{"formula": "Au3InLa2", "sg": "Fmmm", "xc": "r2SCAN", "density of states at the Fermi level with spin-orbit coupling [per eV per atom]": 0.67}
{"formula": "Au3Pd2Pt2", "sg": "C2/m", "xc": "r2SCAN", "plasma energy ħω_p [eV]": 4.83, "root mean square (RMS) electron velocity on the Fermi surface [×10⁵ m/s]": 3.89, "bulk resistivity × electron mean free path [×10⁻¹⁶ Ω m²]": 9.84, "smallest principal plasma frequency [eV]": 4.37, "highest plasma frequency ωp in any direction [eV]": 5.42, "figure of merit ρλ along the optimal transport axis [×10⁻¹⁶ Ω m²]": 7.54}
{"formula": "La2RhAu3Sn4", "sg": "P-4m2", "xc": "r2SCAN", "plasma energy ħω_p [eV]": 4.19, "root mean square (RMS) electron velocity on the Fermi surface [×10⁵ m/s]": 5.75, "bulk resistivity × electron mean free path [×10⁻¹⁶ Ω m²]": 17.0, "smallest principal plasma frequency [eV]": 3.46, "highest plasma frequency ωp in any direction [eV]": 4.51, "figure of merit ρλ along the optimal transport axis [×10⁻¹⁶ Ω m²]": 14.9}
{"formula": "BiPdSbO6", "sg": "P-31c", "xc": "r2SCAN", "valence-band separation Ev1 − Ev2 [eV]": 0.16}
{"formula": "Rh6ScZr5", "sg": "Cmmm", "xc": "r2SCAN", "nearest-neighbour bond length d(Zr–Rh) [Å]": 2.82, "nearest-neighbour bond length d(Sc–Rh) [Å]": 2.84}
{"formula": "Mo3MnB4", "sg": "Pm", "xc": "r2SCAN", "molybdenum 4d density of states at the Fermi energy per eV per molybdenum atom": 0.65, "manganese 3d density of states at the Fermi energy per eV per manganese atom": 0.47, "boron 2p density of states at the Fermi energy per eV per boron atom": 0.075}
{"formula": "C6H3N5O6", "sg": "Pca21", "xc": "r2SCAN+rVV10", "average Bader charge of C [e]": 0.53, "average Bader charge of H [e]": 0.20, "average Bader charge of O [e]": -0.49, "average Bader charge of N [e]": -0.17}
{"formula": "AuPd2W", "sg": "P4/mmm", "xc": "r2SCAN", "CIELAB lightness L*": 78, "CIELAB a*": 7, "color parameter b*": -1, "metric chroma C*ab": 7}
{"formula": "Rh3Ti5", "sg": "P4/mmm", "xc": "r2SCAN", "g(EF) [per eV per atom]": 0.68}
{"formula": "NTiZnZr2", "sg": "P4/mmm", "xc": "r2SCAN", "magnitude of the Ti quadrupole coupling constant [MHz]": 68.9, "highest nuclear quadrupole resonance frequency of titanium [MHz]": 14.8, "Vzz(Zn) [×10²¹ V/m²]": -1.55, "zinc electric field gradient (EFG) asymmetry parameter": 0.00, "magnitude of the Zn quadrupole coupling constant [MHz]": 4.56, "highest nuclear quadrupole resonance frequency of zinc [MHz]": 1.37}
{"formula": "Y3Pt7Ge2", "sg": "Cmmm", "xc": "r2SCAN", "g(EF) [per eV per atom]": 0.37}
{"formula": "Ga3RhRu2Sc3", "sg": "P-62m", "xc": "r2SCAN", "ρλ along the worst axis [×10⁻¹⁶ Ω m²]": 20.1}
{"formula": "KNpO6V", "sg": "C2", "xc": "r2SCAN shifted to the HSE06 gap", "refractive index in the long-wavelength limit": 1.80, "high-frequency dielectric constant": 3.26, "refractive index at a wavelength of 589 nm": 1.84, "double refraction at long wavelengths": 0.184, "Δn at 589 nm": 0.199, "Abbe value": 33}
{"formula": "Al5Ba2Zn", "sg": "Cmcm", "xc": "r2SCAN", "nearest-neighbour bond length d(Zn–Al) [Å]": 2.69, "Al–Al nearest-neighbor distance [Å]": 2.72, "nearest-neighbour bond length d(Ba–Al) [Å]": 3.37}
{"formula": "FeMnZr", "sg": "Imma", "xc": "r2SCAN", "mean atomic volume [Å3/atom]": 15}
{"formula": "CdFrLiPo2", "sg": "I-4m2", "xc": "r2SCAN + SOC", "valence-band spin splitting [meV]": 1, "coefficient α of the SOC-induced valence-band spin splitting [eV Å]": 0.11, "conduction band spin-splitting energy [meV]": 2, "CB spin-splitting coefficient α [eV Å]": 0.36}